DFT results

With r2SCAN, we obtain for cleavage through a sheet of Sc on Mo sites in the (100) plane of Mo in Im-3m (Sc coverage 2.52 atoms nm⁻² or 1 per 4 primitive 1×1 cells, no net cell charge, cleavage through a 1.58 Å interlayer gap) (remark: not checked against measurements; r2SCAN probably overstates the clean faces' magnetism) a change in the rigid work of separation per Sc atom (from the pure crystal's) of -1.59 eV, a peak traction (in rigid separation) of 39.5 GPa and a relative change in the peak traction (from the pure crystal's) of -7.9 %.